{"compound": "La5Pb3I", "space_group": "P63/mcm", "method": "r²SCAN", "maximum atomic magnetic moment μ_max [μ_B]": 0.35, "saturation magnetization [T]": 0.08, "Fermi-level spin polarization magnitude [%]": 93, "min(E_non-FM) − EFM [meV per magnetic atom]": 29}